{"compound": "wurtzite GaN", "system": "nearest-neighbor B(Ga)–Mn(Ga) pair, charge -1, spin 5/2, about C1 symmetry, nucleus: Mn with 4 N at 2.07 to 2.12 Å, part of the defect and with the most spin", "method": "r²SCAN on HSE06 geometries", "remark": "not checked against measurements", "e²Qq/h (⁵⁵Mn) [MHz]": 12.1}